Computed values

## gaseous TaH2F3⁺, doublet, rearranged, cation of: trifluorodihydridotantalum
ωB97X-D3(BJ) results
maximum Hirshfeld spin population on a single H atom: 0.03
Hirshfeld spin population on each F atom: 0.01